DFT results

Sc4Ag4AlGa3 in Imm2 was studied in optPBE-vdW (remark: doubtful: the cell and its end members may not have kept one structure), where its excess enthalpy over a mechanical mixture of P-6m2 ScAgGa and P-6m2 ScAgAl equals -1.187 meV atom⁻¹.